{"formula": "Fd-3m germanium(100) with a R-3m potassium lanthanum sulfide (10-14) overlayer", "xc": "r²SCAN+rVV10 with HSE06 band edges", "valence-band offset (KLaS2 minus Ge) [eV]": -2.63, "conduction-band offset (KLaS2 minus Ge) [eV]": 0.142}
{"formula": "R-3m KPrO2(0001) on P42/mnm SnO2(100)", "xc": "r²SCAN+rVV10 with HSE06 band edges", "remark": "4f levels left out", "valence-band offset (KPrO2 minus SnO2) [eV]": 2.77, "conduction-band offset (KPrO2 minus SnO2) [eV]": 4.94}